First-principles data

compound & symmetry & case & theory & remark & ZPE-uncorrected E$_{bind}$(O_i–vacancy) with attraction taken as positive [eV] & E$_b$(O–vacancy) for interstitial O (positive = bound, incl. r²SCAN ZPE) [eV] \\
\hline
Ti3SiC2 & P63/mmc & O trapped at a vacancy of Si, O next to 3 Ti & RPBE on rescaled r2SCAN geometries & not checked against measurements; the lowest interstitial has a host atom off its site, which may take a high barrier to reach & 1.23 & 1.23 \\
molybdenum mononitride & Pnma & O at a vacancy trap on the N sublattice, 6 Mo and 3 N around the oxygen atom & PBEsol on rescaled r2SCAN geometries & not checked against measurements; the lowest interstitial has a host atom off its site, which may take a high barrier to reach; in the undisturbed crystal it would dissolve less, bind to vacancies much more strongly and perhaps move faster & 4.17 & 4.16 \\
Ta$_4$N$_5$ & I4/m & O at a vacancy trap on the N sublattice, most stable N vacancy site, O with 5 Ta and 1 N neighbors & PBEsol on rescaled r2SCAN geometries & not checked against measurements & 5.19 & 5.23 \\
divanadium nitride & P-31m & O at a vacancy trap on the V sublattice, 5 V and 2 N around the oxygen atom & r2SCAN+rVV10 on rescaled r2SCAN geometries & not checked against measurements & 1.06 & 1.06 \\
platinum dialuminide & Fm-3m & O at a vacancy trap on the Pt sublattice, oxygen with 3 Al in its first coordination shell & PBEsol on rescaled r2SCAN geometries & not checked against measurements; the lowest interstitial has a host atom off its site, which may take a high barrier to reach; in the undisturbed crystal it would dissolve less, bind to vacancies more strongly and perhaps move faster & 1.55 & 1.55 \\